Simulation summary

amorphous ternary oxide containing indium and zinc in a mole ratio of 5 to 1, In atom (bonded to 5 O at 2.04 to 2.22 Å), defect-free, melt-quenched sample 3
functional: r2SCAN with semicore states
remark: such values missed their lab check, which had only other elements; a learned potential made the glass
¹¹⁵In nuclear quadrupole coupling constant (C_Q): 273 MHz

amorphous In-Ga-Zn oxide (In:Ga:Zn = 10:1:1), In atom (bonded to 6 O; 3.71 Å from the defect) at interstitial H (charge -1; as H on metal; nearest metals In at 1.8 Å, Ga at 2.3 Å, In at 2.9 Å, In at 2.9 Å and In at 3.7 Å)
functional: r²SCAN
remark: such values missed their lab check, which had only other elements; a learned potential made the glass; usually not the lowest form at this charge
¹¹⁵In nuclear quadrupole coupling constant (C_Q): 387 MHz
EFG asymmetry parameter η: 0.21

amorphous ternary oxide containing indium and gallium in a mole ratio of 1 to 2, In atom (bonded to 5 O at 2.03 to 2.31 Å), defect-free, melt-quenched sample 8
functional: LAK on r2SCAN geometries
remark: such values missed their lab check, which had only other elements; a learned potential made the glass; the sign means little, as η is near 1
¹¹⁵In nuclear quadrupole coupling constant (C_Q): -184 MHz

In-Ga-Zn oxide (amorphous, 3:1:1 metal atomic ratio), In atom (bonded to 6 O; to 5 O without the defect; 1.97 Å from the defect) at an O vacancy (charge +2; the missing O was bonded to 2 In and 2 Zn; nearest metals In at 2.0 Å, In at 2.2 Å, Zn at 2.6 Å, Zn at 2.9 Å and Zn at 3.1 Å)
functional: r²SCAN
remark: such values missed their lab check, which had only other elements; a learned potential made the glass; includes a lasting rearrangement of the glass
¹¹⁵In nuclear quadrupole coupling constant (C_Q): 178 MHz
EFG asymmetry parameter η: 0.23